When the CuZnBi (110) surface (space group F-43m) (d_slab = 8.7 Å) is calculated with HSE06 hybrid DFT (remark: doubtful), the E_vac − EF is 3.79 eV.